[DD-PBE0 on HSE06 geometries] HfZrO4 (Pc), La on Zr's site next to Ta on Hf's site, polar orthorhombic phase, Hf and Zr in alternate (001) planes, charge -1, spin 1/2, about C1 symmetry, nucleus: O with 1 Hf at 2.07 Å, 2 Zr at 2.19 to 2.20 Å and 1 Ta at 2.30 Å, 2.3 Å from the atom with the most spin (remark: the sign means little, as η is near 1): quadrupole coupling eQVzz/h of ¹⁷O = 0.97 MHz
[PBEsol] (0001) surface of β-Si3N4 bearing 6.0 NH2 and 6.0 NH per square nanometer, band of the less bonded N-H stretch of hydrogen-bonded NH2 bonded to Hf and Si (one mode per cell) at the reacting site after the step N-H* + HfCl4 → N-HfCl3* + HCl, cell covering 1.5 square nanometres (remark: not checked against measurements; the product may have lower forms; rough, from few k-points): infrared intensity (per cell, summed over both in-plane directions) = 34 km/mol
[PBEsol on HSE06 geometries] InGaZnO4 (P2/m), W on Ga's site, Ga and Zn ordered in rows, charge +1, spin 1, about Cs symmetry, nucleus: Ga with 5 O at 1.86 to 2.17 Å, 3.36 Å from the atom with the most spin, mean of 2 alike (remark: the isotropic part lacks core polarization): isotropic ⁶⁹Ga hyperfine coupling a = 46.6 MHz, axial ⁶⁹Ga hyperfine coupling b (A∥ = a + 2b) = 0.55 MHz
[r2SCAN+rVV10] hydroxylated monoclinic HfO2(-111), with 2.3 terminal OH, 2.3 bridging OH and 2.3 H2O per nm², reaction O-H* + Si2Cl6 → O-Si(SiCl3)Cl2* + HCl (first ligand exchange; SiCl3 = trichlorosilyl), calculated in a cell of 1.31 square nanometers (remark: other bonds change too): theoretical gap of the thin slab with its surface states (after the step, with any gaseous product gone) = 4.83 eV
[ωB97M-V/SMD//B3LYP-D4] the second intermediate in the aqueous cleavage of the Ge-Si bond of GeH2F-SiH3 (a cluster model of SiGe) by OH⁻, 3 further explicit waters, etchant at 1 mol/L, associative path; at this point: with the bond broken and a new group on the center: intrinsic atomic orbital charge on the central Ge = 1.23 e, intrinsic atomic orbital charge on the leaving Si = -0.27 e, Ge-O Wiberg bond order (new bond) = 0.81
[ωB97M-V/SMD//B3LYP-D4] Si(OH)3-CH2F cluster (modelling a low-k film, as deposited or after a plasma) undergoing Si-C bond cleavage by HF in water, 3 extra explicit H2O, [etchant] = 1 M, associative pathway (remark: this method missed its lab check): electronic energy of the reactant complex relative to the separated reactants = -36.8 kJ/mol, electronic energy of the first transition state relative to the separated reactants (Si-F forms and H transfer) = -3.4 kJ/mol, electronic energy of the intermediate relative to the separated reactants (adduct) = -39.7 kJ/mol, electronic energy of the second transition state relative to the separated reactants (Si-C breaks and H transfer) = 88.9 kJ/mol, electronic energy of the product complex relative to the separated reactants = -166.6 kJ/mol
[LAK on r2SCAN geometries] amorphous ternary oxide containing indium and zinc in a mole ratio of 5 to 1, O atom (bonded to 3 In at 2.07 to 2.10 Å), defect-free quenched configuration #6 (remark: such values missed their lab check; a learned potential made the glass): quadrupole coupling C_Q of ¹⁷O = 4.34 MHz
[PBEsol on r2SCAN+rVV10 geometries] a free-standing (111) film of 6 cation layers cut from monoclinic (P21/c) ZrO2, bare, doped with 2 N for O and 1 O vacancy per 49 Å² cell, dopants in the outermost cation layer (remark: not checked against measurements): solution energy (taking up NH3 and giving off H2O) = 2.394 eV per N, change on doping in the vacuum-level step (face near the dopants minus far face) = -0.63 eV
[PBEsol ΔSCF on r2SCAN+rVV10 geometries] bare Mo(110), C atom (in C8H21N2Si; bonded to 3 H and C; one of 6 alike) of reacted SiH2(NHtBu)2 (split into C8H21N2Si (on Mo) and H (on Mo)), coverage 0.65 per nm² (remark: its lab check passed, but had no case like this; other products may be lower): core-level C 1s binding energy (from the Fermi level, calibrated to one measured line) = 284.59 eV
[DD-r2SCAN] bixbyite In2O3 (Ia-3), Ti on In's site next to a vacancy of In, on the In site with 6 O neighbours at a mean 2.18 Å and the In site with 6 O neighbours at a mean 2.19 Å, net spin 1 μB at charge -1 and 0 μB at charge -2, in a metastable form at charge -1 (remark: one charge is never the lowest (negative U)): transition level above valence band (-1/-2) = 2.04 eV, transition level below conduction band (-1/-2) = 1.48 eV
[PBEsol] H segregated to the coincidence interface between Ru(0001) and O-terminated alpha-quartz SiO2(0001), interfacial solute density of one atom per 0.82 nm², 13:4 surface cells in coincidence at 13.9°, SiO2 side strained by -0.9% and -0.9% (remark: the same calculation in r2SCAN missed its lab check; an idealized interface, with no sites tried inside the SiO2; includes a shift of the silica, which depends on the coverage; the fracture surfaces are metastable; the bare oxygen-rich face may have a lower form): Rice-Wang change in the work of separation per solute atom (negative if embrittling) (solute on the Ru fracture surface) = 0.31 eV
[r2SCAN] Si2N2O (Cmc21), Al on Si's site next to F on O's site, charge 0: Bader charge of N (mean over 3 atoms 2.2 Å from the defect's centre) = -2.31 e, Bader charge of Si (one atom 2.5 Å from the defect's centre) = 3.11 e, Bader charge of Si (one atom 3.1 Å from the defect's centre) = 3.13 e, Bader charge of Si (mean over 2 atoms 3.3 Å from the defect's centre) = 3.13 e, Bader charge of N (mean over 2 atoms 3.3 Å from the defect's centre) = -2.30 e, Bader charge of Si (mean over 2 atoms 3.4 Å from the defect's centre) = 3.13 e
[DD-RSH-CAM] cubic ordered AlSb0.125As0.875 (F-43m, #216), Rh replacing Al (Rh_Al), site 16e of an ordered alloy, neighbours 3×As and 1×Sb, ⟨d⟩ = 2.49 Å: emission width at 300 K (hole capture at charge -1) = 0.24 eV
[r2SCAN] Rh2Si (Pnma), Co2Si-type structure, axes b < a < c, in tension along [010], other stresses relaxed (remark: past the first instability in r2SCAN): transverse strain (perpendicular to the load and to [100], at 12.5% tensile strain) = -3.7 %, transverse strain (perpendicular to the load and to [100], at 15% tensile strain) = -4.5 %, transverse strain (perpendicular to the load and to [100], at 17.5% tensile strain) = -5.3 %, transverse strain (perpendicular to the load and to [100], at 18.2% tensile strain) = -5.6 %, transverse strain (perpendicular to the load and to [100], at 18.8% tensile strain) = -5.9 %, transverse strain (perpendicular to the load and to [100], at 19.4% tensile strain) = -6.2 %
[HSE06] GaN (gallium nitride), As–Be defect pair (As_N–Be_Ga), lowest formation energy configuration for each q (remark: not checked against measurements): change in formation energy at a hydrostatic volume change of -1.5% (charge -1, Fermi level at the valence band top) = 182 meV, change in formation energy at a hydrostatic volume change of +1.5% (charge -1, Fermi level at the valence band top) = -181 meV, change in formation energy at -2% biaxial strain in the (001) plane (charge -1, Fermi level at the valence band top) = 302 meV, change in formation energy at +2% biaxial strain in the (001) plane (charge -1, Fermi level at the valence band top) = -452 meV, change in formation energy at -1% strain under uniaxial stress along [100] in the most favourable orientation (charge -1, Fermi level at the valence band top) = -11 meV, change in formation energy at +1% strain under uniaxial stress along [100] in the most favourable orientation (charge -1, Fermi level at the valence band top) = -102 meV
[PBEsol] single Sn adatom at a square-microfacet (A-type) step on the Pd(111) surface: energy at the step's foot relative to the terrace = -0.920 eV